Calculated properties

r2SCAN meta-GGA run on m-ZrO2, Ir replacing Zr, net spin 1 μB at charge -2 and 0 μB at charge -3 (remark: one charge is never the lowest (negative U); such energies were too low in their lab check) finished: vertical optical emission energy, conduction band to defect, charge -2 before capture = 0.28 eV, vertical optical ionization energy, electron to the conduction band, initial charge state -3 = 1.80 eV
HSE06 hybrid DFT run on 4H-SiC in P6_3mc, no. 186, complex formed by an interstitial H atom and Ti replacing Si, on the quasi-cubic site of Si, net spin 1 μB at charge 0 and 0 μB at charge -1, in a metastable form at charge 0 (remark: one charge is never the lowest (negative U); such energies were too low in their lab check) finished: vertical optical emission energy, conduction band to defect, charge 0 before capture = 1.91 eV, vertical optical ionization energy, electron to the conduction band, initial charge state -1 = 2.78 eV, vertical emission energy for radiative hole capture at charge state -1 = 0.36 eV, E_abs for hole photoemission to the valence band from q = 0 (vertical) = 1.23 eV
r2SCAN meta-GGA run on monoclinic HfO2 in P21/c, interstitial W, net spin 1 μB at charge -3 and 0 μB at charge -4 (remark: one charge is never the lowest (negative U); one charge would lose its carrier to a band; the host also self-traps holes; such energies were too low in their lab check) finished: vertical emission energy for radiative hole capture at charge state -4 = 3.79 eV
DD-r²SCAN run on α-Al2O3 in R-3c, no. 167, interstitial Pt atom, net spin 1 μB at charge -1 and 0 μB at charge -2, in a metastable form at charge -2 (remark: one charge is never the lowest (negative U); such values missed their lab check) finished: vertical optical emission energy, conduction band to defect, charge -1 before capture = 1.27 eV, vertical optical ionization energy, electron to the conduction band, initial charge state -2 = 4.64 eV, vertical emission energy for radiative hole capture at charge state -2 = 5.50 eV, E_abs for hole photoemission to the valence band from q = -1 (vertical) = 8.88 eV